Relaxed structures from a DFT study of interstitial H near the interface of Si3N4 on Si(111)

They can include metastable forms and reference structures, such as a clean host or a free molecule. Learned potentials proposed many of the starting structures, and made any amorphous part.

A periodic cell (H26N83Si172, charge -1), relaxed in r2SCAN:
281
Lattice="11.5491 0 0 0 13.3358 0 -0.9832 0.6514 26.3475" pbc="T T T"
Si 1.626 3.382 0.499
Si 7.441 6.503 0.46
Si 11.153 6.679 0.474
Si 3.628 6.92 0.575
Si 11.237 0.305 0.739
Si 5.288 3.596 0.711
Si 1.801 10.178 0.665
Si 5.7 10.205 0.723
Si 3.506 0.181 0.777
Si 9.332 10.234 0.933
Si 9.354 3.381 1.008
Si 7.504 0.18 1.151
Si 1.655 5.684 1.187
Si 11.329 8.996 1.272
Si 7.486 8.851 1.398
Si 5.456 5.758 1.537
Si 3.698 9.095 1.466
Si 1.586 12.391 1.504
Si 3.498 2.378 1.58
Si 7.27 2.473 1.617
Si 9.334 5.662 1.602
Si 5.479 12.403 1.556
Si 11.335 2.407 1.725
Si 9.444 12.417 1.812
Si 1.68 5.69 3.674
Si 11.333 9.015 3.728
Si 7.458 8.982 3.803
Si 3.646 9.053 3.826
Si 3.565 2.387 3.925
Si 5.522 5.748 3.899
Si 9.361 5.715 3.941
Si 1.638 12.393 3.878
Si 5.494 12.409 3.898
Si 7.393 2.42 3.955
Si 11.312 2.382 4.033
Si 9.432 12.391 4.091
Si 1.7 7.905 4.546
Si 3.574 4.62 4.643
Si 9.406 7.951 4.636
Si 7.429 11.248 4.617
Si 3.58 11.27 4.627
Si 5.492 1.285 4.723
Si 7.426 4.627 4.729
Si 11.325 4.629 4.664
Si 5.534 7.955 4.691
Si 11.335 11.209 4.702
Si 1.675 1.257 4.755
Si 9.336 1.305 4.764
Si 1.699 7.91 6.941
Si -0.25 4.61 7.031
Si 3.594 4.601 7.03
Si 9.384 7.944 7.001
Si 5.525 7.958 7.044
Si -0.238 11.268 7.042
Si 3.599 11.274 6.971
Si 7.418 11.277 6.992
Si 1.678 1.27 7.098
Si 5.517 1.282 7.071
Si 9.34 1.282 7.112
Si 7.449 4.623 7.073
Si 1.689 10.146 7.726
Si 9.349 10.171 7.749
Si -0.23 6.827 7.774
Si 3.609 6.81 7.812
Si 7.444 6.848 7.818
Si 5.507 10.185 7.824
Si 3.608 13.471 7.809
Si 1.659 3.51 7.86
Si 5.537 3.507 7.868
Si 9.363 3.5 7.88
Si -0.262 13.511 7.86
Si 7.409 13.486 7.891
Si 1.681 10.183 10.046
Si -0.227 6.82 10.122
Si 9.331 10.174 10.077
Si 3.635 13.455 10.139
Si 1.651 3.516 10.236
Si 3.633 6.792 10.18
Si 7.425 6.851 10.171
Si 5.509 10.194 10.189
Si -0.266 13.539 10.232
Si 5.574 3.5 10.251
Si 9.349 3.479 10.258
Si 7.4 13.471 10.287
Si -0.257 9.079 10.732
Si 3.613 2.351 10.836
Si 3.556 9.04 10.828
Si 9.359 5.741 10.888
Si 7.434 9.07 10.944
Si 1.692 12.398 10.887
Si 9.367 12.358 10.937
Si 1.691 5.754 11.017
Si -0.276 2.436 11.124
Si 5.56 5.713 11.096
Si 5.465 12.362 11.147
Si 7.45 2.342 11.18
Si -0.275 9.077 13.021
Si 3.62 2.34 13.132
Si 3.481 9.064 13.132
Si 9.369 5.824 13.207
Si 1.668 12.444 13.226
Si 7.389 9.19 13.281
Si 9.29 12.279 13.26
Si 1.795 5.805 13.406
Si 5.614 5.726 13.526
Si -0.295 2.558 13.555
Si 5.478 12.271 13.576
Si 7.483 2.298 13.662
Si 9.352 8.067 13.9
Si -0.224 11.261 13.888
Si 1.673 1.364 14.026
Si 5.414 8.067 13.98
Si 3.665 4.474 14.08
Si 1.55 8.066 14.074
Si -0.235 5.029 14.2
Si 3.41 11.139 14.179
Si 9.547 1.028 14.283
Si 5.322 1.174 14.33
Si 7.655 4.659 14.345
Si 7.452 11.262 14.384
N 9.742 8.215 15.607
N 5.071 8.384 15.648
N 0.153 11.216 15.63
N 1.957 1.47 15.741
N 3.559 3.88 15.691
H 7.064 2.181 15.789
N -0.506 5.852 15.829
N 1.075 8.421 15.81
N 2.999 10.47 15.826
N 9.886 13.594 15.867
H 9.417 9.097 15.992
N 4.782 1.213 16.072
N 8.108 4.83 16.052
H 7.38 9.393 16.083
Si 3.36 2.241 16.309
Si -0.38 7.597 16.321
H 5.579 7.769 16.28
Si 1.335 10.108 16.318
H 1.554 0.778 16.378
H 7.44 8.723 16.405
H -0.312 3.125 16.624
Si 9.746 5 16.639
Si 4.255 9.522 16.633
Si -0.563 12.397 16.66
N 7.138 2.275 16.803
N 10.276 3.368 16.834
Si 8.785 13.344 17.185
Si 7.109 3.96 17.267
Si 4.042 4.403 17.278
N 7.063 13.025 17.278
Si 5.957 1.147 17.37
N 5.644 4.665 17.518
H 3.18 7.649 17.578
H 8.235 7.772 17.567
N 5.237 10.527 17.643
H 3.529 12.401 17.566
H 2.001 5.426 17.685
N 9.698 11.905 17.675
N 0.676 13.05 17.734
N 3.284 2.876 17.892
N 3.616 8.523 17.864
N 1.005 10.396 18.028
Si 6.634 11.477 17.98
N 2.942 5.526 18.05
N -0.661 8.126 18.071
H 0.341 0.556 18.198
N 9.653 5.766 18.187
Si 9.647 2.707 18.271
N 9.392 1.037 18.425
Si 9.335 7.388 18.434
N 7.876 10.354 18.543
N 3.242 12.137 18.504
N 8.177 3.607 18.645
Si 1.575 11.926 18.709
H 10.261 5.355 18.886
N 5.148 1.423 19.021
Si 0.115 9.329 19.047
H 0.185 3.482 19.132
Si 9.266 11.207 19.14
Si 4.482 11.128 19.15
Si 4.456 8.368 19.331
N -0.587 2.893 19.416
N 6.152 8.103 19.377
N 5.906 12.048 19.441
Si 3.782 2.543 19.452
H 7.351 1.064 19.551
Si 7.372 9.245 19.681
Si 3.095 5.564 19.758
Si 8.714 0.657 19.937
H 1.674 1.657 19.922
N 8.506 7.76 20.016
N 10.368 10.148 20.015
Si 7.806 4.17 20.179
N 3.737 7.103 20.18
Si 5.61 13.556 20.154
N 4.077 4.145 20.284
N 6.622 5.406 20.303
N 4.163 9.81 20.283
N 8.621 12.322 20.321
N 1.211 8.994 20.369
N 1.531 11.959 20.448
N 2.457 1.966 20.493
N 1.537 6.1 20.543
Si 6.853 7.005 20.478
Si 2.224 7.677 20.844
H 9.098 7.868 20.848
N 9.297 4.51 20.948
Si 10.394 3.152 20.989
N 9.195 1.807 21.153
N 6.788 3.226 21.239
Si 5.521 4.4 21.229
N 7.224 9.927 21.224
N 4.401 12.937 21.262
Si 1.384 10.484 21.38
N 6.596 0.634 21.563
Si 2.797 12.499 21.617
Si 7.766 11.544 21.716
N 0.349 3.903 21.791
Si 10.235 10.097 21.789
Si 0.679 5.565 21.912
Si 7.631 1.946 21.968
Si 3.793 9.645 22.044
Si 2.088 1.948 22.206
N 6.547 7.351 22.152
N 2.763 10.929 22.349
N 2.753 8.252 22.391
Si 9.442 5.027 22.534
N -0.825 6.198 22.533
N 0.17 10.432 22.527
Si 6.624 8.971 22.555
N 9.144 11.164 22.61
Si 5.513 13.127 22.568
N 9.63 8.692 22.768
N 2.447 13.666 22.766
N 5.199 4.982 22.875
N 6.557 11.885 23.018
H 2.624 5.479 23.11
N 5.1 9.544 23.082
N 0.614 1.905 23.194
N 3.346 2.687 23.248
N 8.068 5.5 23.328
N 1.703 5.878 23.294
N 9.968 3.616 23.429
Si 6.47 6.108 23.393
Si 0.114 3.511 23.494
N 7.831 1.895 23.668
Si 10.502 7.47 23.66
Si 1.995 7.54 23.784
Si 8.928 9.919 23.8
Si 3.317 1.067 24.027
Si 4.405 3.847 24.004
N 4.982 13.903 24.008
N 0.445 8.202 24.144
N 7.311 9.528 24.094
Si 5.968 10.651 24.082
Si 0.216 9.943 24.184
Si 6.374 1.523 24.559
Si 9.136 2.664 24.594
Si 0.604 1.696 24.903
N 5.618 2.981 24.873
N 10.197 10.167 24.914
Si 8.364 5.696 25.011
H 3.928 7.968 24.976
H 2.06 11.18 24.981
N 9.695 6.868 25.137
N 0.655 3.475 25.168
H 6.3 3.656 25.216
N 6.741 6.446 25.159
N 2.983 7.654 25.181
H 4.966 12.255 25.227
H 3.356 5.545 25.326
N 1.158 10.829 25.276
H 10.158 11.098 25.313
N 2.182 0.98 25.385
N 10.364 1.459 25.358
N 3.881 4.681 25.396
N 5.077 11.252 25.386
N 8.543 4.029 25.605
H 7.685 13.324 25.606
H 8.157 11.277 25.844
N 7.084 0.761 25.865

A periodic cell (H26N83Si172, charge +1), relaxed in HSE06:
281
Lattice="11.5491 0 0 0 13.3358 0 -0.9832 0.6514 26.3475" pbc="T T T"
Si 7.443 6.499 0.442
Si 1.616 3.394 0.505
Si 11.152 6.689 0.465
Si 3.622 6.933 0.565
Si 11.217 0.312 0.719
Si 5.291 3.608 0.69
Si 1.778 10.188 0.657
Si 5.688 10.206 0.711
Si 3.488 0.191 0.767
Si 9.317 10.236 0.926
Si 9.371 3.378 0.953
Si 7.484 0.187 1.142
Si 1.651 5.696 1.183
Si 11.315 9.003 1.264
Si 7.475 8.849 1.384
Si 5.451 5.767 1.517
Si 3.682 9.107 1.454
Si 1.57 12.402 1.488
Si 5.463 12.407 1.543
Si 3.498 2.39 1.56
Si 7.277 2.487 1.58
Si 9.335 5.656 1.573
Si 11.334 2.408 1.71
Si 9.428 12.425 1.794
Si 1.674 5.705 3.662
Si 11.325 9.025 3.715
Si 7.448 8.99 3.786
Si 3.635 9.067 3.813
Si 3.561 2.405 3.905
Si 7.394 2.436 3.923
Si 9.355 5.719 3.915
Si 5.516 5.762 3.88
Si 1.628 12.41 3.859
Si 5.482 12.421 3.882
Si 11.306 2.393 4.019
Si 9.425 12.402 4.075
Si 1.692 7.917 4.534
Si 3.569 4.636 4.625
Si 11.32 4.642 4.644
Si 9.398 7.956 4.61
Si 3.568 11.285 4.607
Si 7.42 11.258 4.589
Si 1.673 1.272 4.736
Si 5.49 1.303 4.693
Si 9.329 1.318 4.738
Si 7.42 4.638 4.703
Si 5.523 7.967 4.672
Si 11.331 11.221 4.68
Si 1.693 7.923 6.928
Si 5.512 1.308 7.044
Si -0.256 4.627 7.011
Si 3.586 4.62 7.012
Si 7.441 4.633 7.047
Si 5.514 7.97 7.026
Si 9.377 7.953 6.976
Si -0.237 11.285 7.018
Si 3.587 11.292 6.95
Si 7.408 11.291 6.963
Si 1.677 1.291 7.081
Si 9.334 1.299 7.085
Si 1.686 10.158 7.711
Si 9.347 10.189 7.699
Si -0.266 0.195 7.828
Si 1.652 3.53 7.842
Si 5.527 3.531 7.849
Si -0.237 6.844 7.757
Si 3.603 6.825 7.802
Si 7.434 6.856 7.788
Si 5.493 10.202 7.792
Si 3.609 13.489 7.788
Si 9.357 3.515 7.853
Si 7.401 13.503 7.851
Si 1.682 10.193 10.032
Si 9.342 10.194 10.022
Si -0.234 6.839 10.108
Si 7.415 6.845 10.138
Si 3.627 13.485 10.121
Si 1.641 3.543 10.22
Si 5.558 3.535 10.236
Si 9.344 3.497 10.229
Si 3.627 6.802 10.174
Si 5.487 10.206 10.157
Si 7.391 13.498 10.244
Si -0.259 13.571 10.198
Si -0.263 9.1 10.715
Si 3.603 2.381 10.825
Si 3.55 9.043 10.832
Si 7.437 9.083 10.831
Si 9.355 5.753 10.867
Si 1.688 12.411 10.855
Si 9.367 12.385 10.858
Si 1.68 5.777 11.013
Si 7.435 2.368 11.13
Si -0.283 2.461 11.109
Si 5.552 5.742 11.117
Si 5.464 12.381 11.105
Si -0.296 9.123 13.005
Si 3.592 2.395 13.123
Si 3.464 9.069 13.146
Si 7.385 9.098 13.15
Si 9.363 5.819 13.187
Si 9.366 12.359 13.177
Si 1.664 12.472 13.188
Si 1.773 5.842 13.404
Si -0.297 2.594 13.548
Si 5.383 12.347 13.546
Si 7.461 2.335 13.595
Si 5.609 5.753 13.574
Si 9.353 8.059 13.863
Si -0.213 11.305 13.891
Si 1.662 1.375 14.014
Si 5.42 8.117 14.003
Si 7.435 11.271 14.002
Si 3.641 4.516 14.097
Si 1.506 8.106 14.072
Si 9.513 1.089 14.234
Si -0.25 5.061 14.212
Si 3.368 11.146 14.168
Si 5.311 1.256 14.31
Si 7.665 4.652 14.346
H 7.622 11.076 15.478
N 9.645 8.197 15.588
N 5.364 8.751 15.615
N 0.109 11.336 15.635
N 1.958 1.436 15.726
N 3.519 3.901 15.697
H 7.132 2.024 15.765
N -0.525 5.881 15.84
N 0.992 8.495 15.784
N 2.965 10.498 15.813
N 9.724 13.665 15.866
N 8.191 4.689 16.04
H 9.287 9.059 15.977
N 4.799 1.321 16.053
H 6.134 8.449 16.205
Si 3.316 2.266 16.297
Si -0.44 7.638 16.308
Si 1.28 10.174 16.315
H 1.512 0.796 16.38
Si 4.268 9.607 16.622
H -0.177 3.18 16.725
Si 9.795 4.983 16.692
Si 10.885 12.511 16.673
N 7.337 2.031 16.772
N 10.425 3.4 17.004
H 9.182 11.091 16.999
Si 8.481 0.566 17.057
Si 7.254 3.818 17.261
Si 4.086 4.336 17.282
N 6.98 13.017 17.277
Si 5.864 1.121 17.391
N 5.72 4.312 17.456
H 3.252 7.639 17.497
H 8.179 7.865 17.536
H 2.161 5.53 17.6
N 9.694 11.711 17.617
H 3.462 12.392 17.553
N 5.19 10.599 17.677
N 3.652 8.526 17.787
N 0.549 13.088 17.797
N 3.238 2.866 17.889
N 3.076 5.538 18.034
N 10.826 8.17 18.036
N 0.974 10.421 18.023
Si 6.59 11.512 18.053
N 9.571 5.803 18.19
H 0.271 0.595 18.289
N 9.422 1.002 18.428
Si 9.803 2.686 18.414
Si 9.274 7.434 18.4
N 7.829 10.36 18.528
N 3.18 12.178 18.503
N 8.265 3.524 18.656
Si 1.512 11.95 18.721
N 5.115 1.427 19.009
H 10.03 5.381 18.99
Si 0.078 9.348 19.035
Si 4.418 11.173 19.178
Si 9.226 11.187 19.175
Si 4.432 8.398 19.295
H 0.251 3.385 19.386
N 6.122 8.103 19.363
H 7.331 1.066 19.511
Si 3.747 2.566 19.453
N 5.867 12.064 19.492
N -0.515 2.766 19.614
Si 7.332 9.242 19.674
Si 3.113 5.588 19.75
Si 8.678 0.644 19.934
H 1.681 1.634 19.941
N 8.471 7.781 19.989
N 10.332 10.141 20.025
Si 7.833 4.146 20.171
N 3.716 7.144 20.155
Si 5.549 13.574 20.172
N 4.09 4.161 20.258
N 6.647 5.394 20.258
N 1.178 9.001 20.344
N 4.115 9.826 20.259
N 8.586 12.313 20.313
N 2.449 1.996 20.496
N 1.552 6.101 20.533
Si 6.833 7 20.461
N 1.485 11.967 20.452
Si 2.204 7.695 20.828
H 9.069 7.894 20.813
N 9.327 4.494 20.923
N 9.144 1.764 21.168
Si 10.376 3.087 21.171
N 6.791 3.222 21.21
Si 5.536 4.403 21.207
N 7.194 9.924 21.207
N 4.347 12.944 21.258
Si 1.353 10.48 21.376
N 6.544 0.643 21.549
Si 2.743 12.517 21.625
Si 7.731 11.528 21.719
N 0.42 3.911 21.833
Si 10.21 10.083 21.799
Si 0.711 5.572 21.923
Si 7.592 1.931 21.966
Si 3.76 9.66 22.027
N 6.533 7.339 22.131
Si 2.06 1.995 22.21
N 2.731 10.943 22.337
N 2.714 8.282 22.37
Si 9.449 5.05 22.498
N -0.808 6.191 22.536
Si 6.594 8.962 22.538
N 0.143 10.43 22.524
N 9.111 11.148 22.602
Si 5.47 13.127 22.564
N 9.611 8.68 22.758
N 2.414 13.7 22.756
N 5.218 4.971 22.853
N 6.521 11.885 22.995
H 2.643 5.517 23.13
N 5.074 9.547 23.051
N 0.588 1.912 23.197
N 3.324 2.708 23.253
N 9.962 3.536 23.285
N 8.087 5.515 23.306
N 1.721 5.912 23.296
Si 6.48 6.1 23.382
Si 0.128 3.528 23.509
N 7.798 1.885 23.659
Si 10.498 7.47 23.659
Si 1.984 7.567 23.781
Si 8.898 9.902 23.793
Si 3.286 1.087 24.02
Si 4.404 3.854 23.995
N 4.95 13.906 23.997
N 0.431 8.213 24.14
N 7.277 9.521 24.069
Si 5.939 10.646 24.064
Si 0.183 9.945 24.185
Si 9.132 2.641 24.546
Si 6.347 1.513 24.558
Si 0.575 1.698 24.902
N 5.6 2.976 24.87
N 10.161 10.149 24.909
Si 8.378 5.702 24.993
H 3.903 8.038 24.972
H 2.004 11.214 24.963
N 6.754 6.439 25.14
N 9.698 6.872 25.13
N 0.611 3.488 25.173
H 6.282 3.647 25.215
N 2.976 7.681 25.172
H 4.941 12.245 25.209
N 10.344 1.458 25.334
H 3.407 5.591 25.307
N 1.116 10.841 25.27
H 10.116 11.072 25.321
N 2.156 0.997 25.378
N 3.9 4.71 25.378
N 5.059 11.245 25.372
N 8.596 4.027 25.546
H 7.641 13.297 25.602
H 8.142 11.27 25.833
N 7.054 0.744 25.856

A periodic cell (H26N83Si172, net moment 1 μB), relaxed in HSE06:
281
Lattice="11.5491 0 0 0 13.3358 0 -0.9832 0.6514 26.3475" pbc="T T T"
Si 1.618 3.378 0.495
Si 7.441 6.489 0.455
Si 11.148 6.672 0.471
Si 3.619 6.91 0.573
Si 11.234 0.302 0.732
Si 5.287 3.587 0.708
Si 1.788 10.169 0.667
Si 5.695 10.196 0.718
Si 3.499 0.177 0.778
Si 9.324 10.226 0.934
Si 9.354 3.373 1.001
Si 7.498 0.176 1.153
Si 1.644 5.679 1.185
Si 11.318 8.989 1.267
Si 7.479 8.839 1.394
Si 5.449 5.751 1.528
Si 3.69 9.089 1.459
Si 1.579 12.386 1.498
Si 3.489 2.375 1.574
Si 7.267 2.469 1.61
Si 9.331 5.653 1.596
Si 5.473 12.395 1.551
Si 11.333 2.401 1.721
Si 9.44 12.414 1.806
Si 1.656 5.697 3.659
Si 11.318 9.018 3.721
Si 7.444 8.983 3.795
Si 3.631 9.054 3.818
Si 3.549 2.393 3.917
Si 7.381 2.422 3.948
Si 9.345 5.718 3.932
Si 5.505 5.751 3.889
Si 1.625 12.399 3.869
Si 5.48 12.41 3.891
Si 11.299 2.384 4.03
Si 9.422 12.394 4.087
Si 1.683 7.909 4.537
Si 3.547 4.631 4.617
Si 9.392 7.955 4.627
Si 7.416 11.25 4.604
Si 3.565 11.273 4.615
Si 5.476 1.288 4.711
Si 7.41 4.631 4.713
Si 11.308 4.633 4.653
Si 5.517 7.958 4.679
Si 11.326 11.213 4.692
Si 1.663 1.26 4.751
Si 9.323 1.308 4.755
Si 1.677 7.921 6.931
Si 3.547 4.622 6.993
Si 11.271 4.618 7.018
Si 5.5 7.964 7.031
Si 9.365 7.952 6.991
Si -0.246 11.281 7.031
Si 3.578 11.283 6.959
Si 7.399 11.286 6.978
Si 1.662 1.28 7.095
Si 5.493 1.298 7.059
Si 9.321 1.293 7.104
Si 7.42 4.628 7.053
Si 1.675 10.154 7.723
Si 9.339 10.188 7.722
Si 1.629 3.521 7.85
Si 5.48 3.539 7.814
Si -0.251 6.836 7.763
Si 3.583 6.821 7.8
Si 7.42 6.852 7.792
Si 5.484 10.194 7.803
Si 3.592 13.477 7.804
Si 9.335 3.511 7.867
Si -0.279 13.523 7.851
Si 7.388 13.497 7.872
Si 1.673 10.191 10.046
Si 9.336 10.199 10.047
Si -0.249 6.828 10.111
Si 7.396 6.845 10.139
Si 3.608 13.473 10.138
Si 1.612 3.527 10.229
Si 5.508 3.547 10.18
Si 9.317 3.494 10.244
Si 3.605 6.797 10.169
Si 5.479 10.197 10.167
Si -0.27 13.561 10.223
Si 7.378 13.495 10.268
Si -0.268 9.088 10.723
Si 3.583 2.373 10.825
Si 3.539 9.035 10.839
Si 7.433 9.079 10.842
Si 9.334 5.755 10.87
Si 1.675 12.402 10.895
Si 9.359 12.387 10.906
Si 1.665 5.761 11.014
Si -0.312 2.448 11.132
Si 7.36 2.398 11.078
Si 5.527 5.737 11.101
Si 5.451 12.371 11.114
Si -0.275 9.074 13.013
Si 3.551 2.363 13.123
Si 9.341 5.828 13.189
Si 3.448 9.072 13.152
Si 7.392 9.098 13.159
Si 9.394 12.33 13.23
Si 1.656 12.463 13.236
Si 6.896 2.678 13.395
Si 1.761 5.797 13.404
Si 5.55 5.791 13.547
Si 5.392 12.323 13.548
Si -0.314 2.591 13.566
Si 9.363 8.061 13.887
Si -0.187 11.229 13.919
Si 1.634 1.38 14.03
Si 5.409 8.134 13.988
Si 7.445 11.262 14.025
Si 3.635 4.479 14.096
Si 1.526 8.048 14.084
Si -0.276 5.042 14.208
Si 3.377 11.132 14.193
Si 5.217 1.207 14.338
Si 7.579 4.768 14.344
Si 9.727 0.965 14.418
H 8.392 1.653 14.518
H 7.616 11.05 15.494
N 9.687 8.221 15.605
N 5.397 8.708 15.621
N 1.949 1.461 15.737
N 3.548 3.869 15.698
N 0.18 11.164 15.652
H 7.148 2.131 15.766
N -0.559 5.859 15.823
N 1.053 8.394 15.812
N 3.021 10.438 15.831
N 9.991 13.497 15.939
N 8.081 4.793 16.025
H 9.389 9.114 15.984
N 4.769 1.203 16.081
H 6.156 8.348 16.191
Si 3.344 2.234 16.317
Si -0.421 7.599 16.322
Si 1.36 10.062 16.342
H 1.552 0.765 16.37
Si 9.704 4.993 16.639
Si 4.329 9.568 16.644
H -0.306 3.174 16.666
Si -0.507 12.314 16.731
N 7.152 2.239 16.777
N 10.269 3.374 16.852
Si 8.836 13.301 17.228
Si 7.104 3.918 17.256
Si 4.04 4.381 17.288
N 7.097 12.989 17.273
Si 5.971 1.13 17.364
N 5.642 4.605 17.519
H 3.258 7.619 17.521
H 8.199 7.885 17.549
H 3.549 12.404 17.614
H 2.011 5.419 17.685
N 5.255 10.553 17.699
N 9.726 11.858 17.725
N 3.689 8.494 17.804
N 0.717 13.01 17.767
N 3.273 2.862 17.898
N 2.951 5.516 18.047
N 1.019 10.368 18.044
N 10.856 8.134 18.059
Si 6.649 11.489 18.052
H 0.375 0.518 18.215
N 9.563 5.798 18.156
Si 9.646 2.694 18.286
N 9.404 1.018 18.448
Si 9.285 7.425 18.405
N 3.26 12.121 18.543
N 8.174 3.589 18.637
N 7.877 10.34 18.555
Si 1.601 11.892 18.745
H 10.037 5.347 18.929
N 5.156 1.411 19.012
Si 0.107 9.31 19.06
H 0.15 3.51 19.151
Si 4.496 11.131 19.204
Si 9.267 11.179 19.185
Si 4.46 8.361 19.314
N -0.594 2.885 19.427
N 6.15 8.094 19.387
H 7.346 1.049 19.548
Si 3.787 2.538 19.455
N 5.926 12.051 19.496
Si 7.364 9.232 19.695
Si 3.098 5.556 19.756
H 1.673 1.697 19.932
Si 8.705 0.645 19.956
N 8.493 7.757 20.007
N 10.366 10.117 20.037
Si 7.801 4.155 20.174
N 3.728 7.104 20.159
Si 5.606 13.567 20.175
N 4.083 4.141 20.278
N 6.622 5.396 20.301
N 4.155 9.79 20.285
N 8.619 12.307 20.343
N 1.205 8.973 20.372
N 2.47 1.961 20.503
N 1.549 6.084 20.548
Si 6.849 6.994 20.485
N 1.533 11.93 20.471
Si 2.226 7.663 20.845
H 9.101 7.859 20.825
N 9.293 4.506 20.937
Si 10.385 3.143 21.001
N 9.185 1.802 21.159
N 6.786 3.219 21.234
Si 5.523 4.395 21.231
N 7.227 9.912 21.233
N 4.396 12.927 21.271
Si 1.385 10.453 21.397
N 6.587 0.64 21.575
Si 2.794 12.481 21.636
Si 7.764 11.523 21.733
N 0.338 3.895 21.787
Si 10.233 10.071 21.809
Si 0.676 5.553 21.91
Si 7.627 1.947 21.978
Si 3.79 9.622 22.05
Si 2.101 1.938 22.215
N 6.549 7.334 22.156
N 2.744 8.237 22.392
N 2.765 10.908 22.36
Si 9.444 5.017 22.528
N -0.827 6.187 22.531
N 0.169 10.406 22.54
Si 6.625 8.955 22.561
N 9.143 11.142 22.621
Si 5.511 13.12 22.577
N 9.624 8.674 22.776
N 2.452 13.657 22.777
N 5.207 4.965 22.878
N 6.553 11.873 23.015
H 2.612 5.46 23.117
N 5.101 9.529 23.079
N 0.627 1.907 23.195
N 3.354 2.675 23.258
N 8.075 5.49 23.329
N 1.694 5.862 23.292
N 9.964 3.594 23.408
Si 6.477 6.09 23.396
Si 0.112 3.506 23.49
N 7.827 1.891 23.675
Si 10.496 7.451 23.666
Si 1.983 7.519 23.785
Si 8.921 9.898 23.808
Si 3.319 1.061 24.038
Si 4.413 3.835 24.011
N 4.984 13.89 24.017
N 7.303 9.516 24.095
Si 5.964 10.638 24.08
N 0.437 8.182 24.15
Si 0.202 9.917 24.197
Si 6.375 1.513 24.567
Si 9.14 2.655 24.594
Si 0.608 1.702 24.904
N 5.617 2.967 24.888
N 10.184 10.137 24.929
Si 8.369 5.684 25.011
H 3.907 7.962 24.974
H 2.032 11.171 24.979
N 9.694 6.855 25.141
N 0.644 3.477 25.165
H 6.298 3.641 25.232
N 6.749 6.434 25.158
N 2.971 7.631 25.18
H 4.966 12.24 25.222
H 3.392 5.554 25.323
N 1.139 10.809 25.283
H 10.147 11.066 25.328
N 2.179 0.982 25.39
N 10.37 1.46 25.357
N 3.893 4.678 25.396
N 5.077 11.239 25.385
N 8.554 4.02 25.602
H 7.677 13.309 25.617
H 8.154 11.265 25.843
N 7.085 0.753 25.871
